First-principles data

## amorphous Si3N4 surface bearing 4.3 fluorine atoms and 4.3 NH groups per square nanometer, etch step (*N)3SiF + Cl(g) → (*N)2SiClF + *N• (Cl• breaking the Si-N back bond, from the Si side), Si site with starting neighbours F 1.58 Å, N 1.73 Å, N 1.77 Å, N 1.80 Å, the 1.80 Å bond being cleaved, cell area 1.16 nm²
RPBE//r2SCAN+rVV10 results
remark: r2SCAN+rVV10 missed its lab check on barriers; a barrierless path may exist; a lower path may exist; for an etchant aimed at that atom, though a free one may go elsewhere; its edge-sharing tetrahedra may be unusually reactive; one patch of a glass that a learned potential made; one site of one small amorphous model; semilocal DFT tends to lower or remove radicals' barriers; the surface is metastable, as it has a lower form; without the halogen atom's spin-orbit coupling
barrier height relative to the separated reactants: 0.19 eV

## vitreous LaAlO3, reaction Al-O + CH3OH → Al-OCH3 + H-O of one molecule with one Al-O bond, lowest identified by screening such bonds
rev-vdW-DF2 on r2SCAN+rVV10 geometries results
remark: barely checked against measurements; a learned potential made the glass; probably about 0.2 eV too low, to judge by coupled cluster on molecules; the search is unsure in glasses with a metal; the molecule may have easier ways to react; the attacked bond doesn't fully break
E(TS) − E(free molecule) − E(empty glass): 0.71 eV

## fluorosilicate glass (SiOF) with 7% F (modelled as Si36F8O68), reaction Si-O + H2S → Si-SH + H-O of one molecule with one Si-O bond, mean over 3 typical bonds
PBE0-D3(BJ) on r2SCAN+rVV10 geometries results
remark: barely checked against measurements; the glass is a bond-switching model; probably about 0.2 eV too low, to judge by coupled cluster on molecules; at some sites the attacked bond doesn't fully break
E(TS) − E(free molecule) − E(empty glass): 2.11 eV
transition-state energy above the molecule's lowest state beside the bond: 2.29 eV

## m-HfO2(-111) surface with mixed hydroxylation, 2.3 bridging and 2.3 terminal OH per nm², reaction O-H* + SiMe3(NHSiMe3) → O-SiMe3* + SiMe3(NH2) (first ligand exchange), 1.31 nm² supercell
r2SCAN+rVV10 results
remark: this method missed its lab check on barriers; a higher saddle may lie on the way; other bonds change too; the barrier may be largely the molecule's release from another site
transition state energy with respect to the isolated reactants: -0.43 eV
Ea,rev (from adsorbed products): 1.78 eV
overall reaction barrier, maximum energy rise from any state to a subsequent state, including product desorption: 1.29 eV

## SiOCN glass (H atomic fraction 11%, model stoichiometry Si40O40N18C10H14), reaction Si-C + H2S → Si-SH + H-C of one molecule with one Si-C bond, arithmetic mean across 3 typical bonds
PBE0-D3(BJ) on r2SCAN+rVV10 geometries results
remark: barely checked against measurements; the glass is a bond-switching model; probably about 0.2 eV too low, to judge by coupled cluster on molecules; many such bonds gave no path
E(TS) − E(free molecule) − E(empty glass): 2.40 eV
transition-state energy above the molecule's lowest state beside the bond: 2.66 eV

## borophosphosilicate glass (Si28B6P4O75, B:P:Si = 3:2:14), reaction B-O + H2S → B-SH + H-O of one molecule with one B-O bond, at a representative 1.36 Å B–O bond, attacked B coordinated by 3 O, leaving O by 1 B and 1 Si, B–O–Si angle 137°
rev-vdW-DF2 on r2SCAN+rVV10 geometries results
remark: barely checked against measurements; the glass is a bond-switching model; probably about 0.2 eV too low, to judge by coupled cluster on molecules; the attacked bond doesn't fully break
E(TS) − E(free molecule) − E(empty glass): 1.93 eV
transition-state energy above the molecule's lowest state beside the bond: 1.73 eV

## hybrid organosilica glass (SiCOH) with CH2 substituted for one in four bridging oxygens (simulation cell Si32C16O48H32), reaction Si-O + CH3OH → Si-OCH3 + H-O of one molecule with one Si-O bond, attack on the Si of an SiO4 unit at one 1.63 Å bond chosen for a low saddle point, leaving O shared by 2 Si with a bridging angle of 134°
PBE0-D3(BJ) on r2SCAN+rVV10 geometries results
remark: barely checked against measurements; the glass is a bond-switching model; probably about 0.2 eV too low, to judge by coupled cluster on molecules
E(TS) − E(free molecule) − E(empty glass): 0.85 eV
transition-state energy above the molecule's lowest state beside the bond: 1.34 eV

## borosilicate glass with four B to 15 Si (modelled as Si30B8O72), reaction B-O + HCl → B-Cl + H-O of one molecule with one B-O bond, mean over 3 typical bonds
r2SCAN on r2SCAN+rVV10 geometries results
remark: barely checked against measurements; the glass is a bond-switching model; probably about 0.2 eV too low, to judge by coupled cluster on molecules; at some sites the attacked bond doesn't fully break
E(TS) − E(free molecule) − E(empty glass): 1.14 eV
transition-state energy above the molecule's lowest state beside the bond: 1.08 eV

## vitreous In2O3, reaction In-O + H2 → In-H + H-O of one molecule with one In-O bond, arithmetic mean across 3 typical bonds
rev-vdW-DF2 on r2SCAN+rVV10 geometries results
remark: barely checked against measurements; a learned potential made the glass; probably about 0.2 eV too low, to judge by coupled cluster on molecules; the search is unsure in glasses with a metal; reducing the cations instead may be far more favourable
E(TS) − E(free molecule) − E(empty glass): 1.77 eV

## amorphous Zr2Al2O7, reaction Zr-O + H2 → Zr-H + H-O of one molecule with one Zr-O bond, at one 2 Å bond picked for a low product, with the attacked Zr bonded to 6 O, and the leaving O to 3 Zr at angles of 103° and 126° to the bond
PBE0-D3(BJ) on r2SCAN+rVV10 geometries results
remark: barely checked against measurements; a learned potential made the glass; other bonds change too; probably about 0.2 eV too low, to judge by coupled cluster on molecules; the search is unsure in glasses with a metal; the attacked bond doesn't fully break
E(TS) − E(free molecule) − E(empty glass): 1.16 eV

## hydrogenated amorphous silicon carbon nitride (SiCN:H) with 21 at.% H (model composition Si46N32C26H28), reaction Si-H + HCl → Si-Cl + H2 of one molecule with one Si-H bond, lowest identified by screening such bonds
PBE0-D3(BJ) on r2SCAN+rVV10 geometries results
remark: barely checked against measurements; the glass is a bond-switching model; this glass's gap and easiest reactions may be those of defects; probably about 0.2 eV too low, to judge by coupled cluster on molecules
E(TS) − E(free molecule) − E(empty glass): 0.79 eV

## amorphous Si2N2O with 1.7 NH2, 3.4 OH and 3.4 NH per nm², reaction NH2* + MeOH → OMe* + NH3 (surface group's replacement), cell area 1.18 nm²
rev-vdW-DF2//r2SCAN+rVV10 results
remark: not checked against measurements; its edge-sharing tetrahedra may be unusually reactive; one patch of a glass that a learned potential made
ETS relative to the separated reactants: 0.31 eV
reverse reaction barrier, measured from an intermediate: 1.15 eV

## amorphous porous organosilicate (SiCOH) with a 2:3 molar ratio of methyl groups to silicon (Si27C18O45H54 structural model), reaction Si-CH3 + CH3OH → Si-OCH3 + CH4 of one molecule with one Si-CH3 bond, lowest identified by screening such bonds
PBE0-D3(BJ) on r2SCAN+rVV10 geometries results
remark: barely checked against measurements; the glass is a bond-switching model; probably about 0.2 eV too low, to judge by coupled cluster on molecules
E(TS) − E(free molecule) − E(empty glass): 1.59 eV

## SiBCN glass (H atomic fraction 8%, model stoichiometry Si28B24N54C8H10), reaction B-N + HBr → B-Br + H-N of one molecule with one B-N bond, reaction at one typical bond 1.43 Å long, with 2 N and 1 C around the attacked boron and 2 B and 1 Si around the outgoing nitrogen, whose remaining bonds lie 107° and 120° from the reacting bond
PBE0-D3(BJ) on r2SCAN+rVV10 geometries results
remark: barely checked against measurements; the glass is a bond-switching model; this glass's gap and easiest reactions may be those of defects; probably about 0.2 eV too low, to judge by coupled cluster on molecules; the highest of 2 saddles; the attacked bond doesn't fully break
E(TS) − E(free molecule) − E(empty glass): 1.99 eV
transition-state energy above the molecule's lowest state beside the bond: 2.77 eV

## a-Si:H (10% H, H12Si108 cell), reaction Si-Si + H2S → Si-SH + H-Si of one molecule with one Si-Si bond, one Si–Si bond (2.35 Å) chosen for a low-lying TS, with 4 Si around the attacked atom and 4 Si around the leaving atom, whose other bonds lie at 99°, 104° and 119° to it
rev-vdW-DF2 on r2SCAN+rVV10 geometries results
remark: barely checked against measurements; a learned potential made the glass; some cells of the glass have a lower form; probably about 0.2 eV too low, to judge by coupled cluster on molecules; the highest of 2 saddles
E(TS) − E(free molecule) − E(empty glass): 0.25 eV

## vitreous GeS2, reaction S-S + HBr → S-Br + H-S of one molecule with one S-S bond, arithmetic mean across 3 typical bonds
rev-vdW-DF2 on r2SCAN+rVV10 geometries results
remark: barely checked against measurements; a learned potential made the glass; probably about 0.2 eV too low, to judge by coupled cluster on molecules; many such bonds gave no path; at some sites a higher saddle may lie on the way
E(TS) − E(free molecule) − E(empty glass): 1.00 eV
transition-state energy above the molecule's lowest state beside the bond: 1.35 eV

## amorphous ZrSiO4, reaction Si-O + H2 → Si-H + H-O of one molecule with one Si-O bond, at one 1.67 Å bond picked as typical, with the attacked Si bonded to 4 O, and the leaving O to 1 Si and 2 Zr at angles of 126° and 129° to the bond
r2SCAN on r2SCAN+rVV10 geometries results
remark: barely checked against measurements; a learned potential made the glass; probably about 0.2 eV too low, to judge by coupled cluster on molecules; the search is unsure in glasses with a metal
E(TS) − E(free molecule) − E(empty glass): 2.56 eV

## vitreous ZnSnO3, reaction Zn-O + H2 → Zn-H + H-O of one molecule with one Zn-O bond, local environment of one typical 2.07 Å bond: 4 O around the attacked Zn, 3 Zn and 1 Sn around the departing O, with angles of 80°, 109° and 125° to the bond at the latter
PBE0-D3(BJ) on r2SCAN+rVV10 geometries results
remark: barely checked against measurements; a learned potential made the glass; other bonds change too; probably about 0.2 eV too low, to judge by coupled cluster on molecules; the search is unsure in glasses with a metal; reducing the cations instead may be far more favourable; the energy may include a settling of the glass; a higher saddle may lie on the way
E(TS) − E(free molecule) − E(empty glass): 1.75 eV

## vitreous GeO2, reaction Ge-O + HBr → Ge-Br + H-O of one molecule with one Ge-O bond, site selected as typical, Ge–O distance 1.75 Å, first shell of 4 O for the attacked Ge and 2 Ge for the leaving O, Ge–O–Ge = 135°
r2SCAN on r2SCAN+rVV10 geometries results
remark: barely checked against measurements; a learned potential made the glass; other bonds change too; probably about 0.2 eV too low, to judge by coupled cluster on molecules; the highest of 2 saddles; the attacked bond doesn't fully break
E(TS) − E(free molecule) − E(empty glass): 0.87 eV
transition-state energy above the molecule's lowest state beside the bond: 1.07 eV

## vitreous WO3, reaction W-O + HCl → W-Cl + H-O of one molecule with one W-O bond, lowest identified by screening such bonds
r2SCAN+rVV10 results
remark: barely checked against measurements; a learned potential made the glass; its cells are open ones, with large voids; probably about 0.2 eV too low, to judge by coupled cluster on molecules; the search is unsure in glasses with a metal; the molecule may have easier ways to react; the attacked bond doesn't fully break
E(TS) − E(free molecule) − E(empty glass): -0.22 eV

## vitreous Nb2O5, reaction Nb-O + NH3 → Nb-NH2 + H-O of one molecule with one Nb-O bond, one bond chosen as representative, 2.01 Å long, coordination 5 O at the attacked Nb and 3 Nb at the leaving O, angles to the bond at that O 105° and 124°
r2SCAN on r2SCAN+rVV10 geometries results
remark: barely checked against measurements; a learned potential made the glass; other bonds change too; probably about 0.2 eV too low, to judge by coupled cluster on molecules; the search is unsure in glasses with a metal
E(TS) − E(free molecule) − E(empty glass): 2.01 eV

## vitreous HfSiO4, reaction Si-O + NH3 → Si-NH2 + H-O of one molecule with one Si-O bond, at a representative 1.59 Å Si–O bond, attacked Si coordinated by 4 O, leaving O by 1 Si and 1 Hf, Si–O–Hf angle 157°
r2SCAN+rVV10 results
remark: barely checked against measurements; a learned potential made the glass; probably about 0.2 eV too low, to judge by coupled cluster on molecules; the search is unsure in glasses with a metal; the attacked bond doesn't fully break; a higher saddle may lie on the way
E(TS) − E(free molecule) − E(empty glass): 1.51 eV

## amorphous TiSi2O6, reaction Si-O + H2O → Si-OH + H-O of one molecule with one Si-O bond, at one 1.64 Å bond picked for a low product, with the attacked Si bonded to 4 O, and the leaving O to 1 Si and 1 Ti at an angle of 140° to the bond
rev-vdW-DF2 on r2SCAN+rVV10 geometries results
remark: barely checked against measurements; a learned potential made the glass; probably about 0.2 eV too low, to judge by coupled cluster on molecules; the search is unsure in glasses with a metal
E(TS) − E(free molecule) − E(empty glass): 0.19 eV

## vitreous Ta3N5, reaction Ta-N + CH3OH → Ta-OCH3 + H-N of one molecule with one Ta-N bond, lowest identified by screening such bonds
PBE0-D3(BJ) on r2SCAN+rVV10 geometries results
remark: barely checked against measurements; a learned potential made the glass; probably about 0.2 eV too low, to judge by coupled cluster on molecules; the search is unsure in glasses with a metal; the molecule may have easier ways to react; the attacked bond doesn't fully break
E(TS) − E(free molecule) − E(empty glass): 0.86 eV

## a-SiC:H (42 at.% H, Si40C44H60), reaction Si-Si + H2S → Si-SH + H-Si of one molecule with one Si-Si bond, lowest identified by screening such bonds
r2SCAN+rVV10 results
remark: barely checked against measurements; the glass is a bond-switching model; probably about 0.2 eV too low, to judge by coupled cluster on molecules
E(TS) − E(free molecule) − E(empty glass): 0.89 eV